Simulation summary

CuBaP (P6_3/mmc); r2SCAN meta-GGA; B0: 64 GPa